DFT results

We ran r2SCAN+rVV10 on Cs2Hg2ThI6 (C2/m) and found that its mean Bader charge on cesium atoms is 0.84 e, its mean Bader charge on mercury atoms is -0.07 e, its mean Bader charge on thorium atoms is 2.25 e and its mean Bader charge on iodine atoms is -0.63 e. When Sr2AuGe (P21/m) is calculated with r²SCAN, the mean Bader charge on strontium atoms is 1.35 e, the mean Bader charge on gold atoms is -1.39 e and the mean Bader charge on germanium atoms is -1.31 e. We ran r2SCAN+rVV10 on C16H16NOP (No. 4) and found that its mean Bader charge on carbon atoms is 0.02 e, its mean Bader charge on hydrogen atoms is 0.05 e, its mean Bader charge on phosphorus atoms is 1.19 e, its mean Bader charge on oxygen atoms is -1.16 e and its mean Bader charge on nitrogen atoms is -1.30 e. We ran r²SCAN on NiPt4Cu3 (No. 139) and found that its mean Bader charge on nickel atoms is 0.48 e, its mean Bader charge on platinum atoms is -0.42 e and its mean Bader charge on copper atoms is 0.40 e.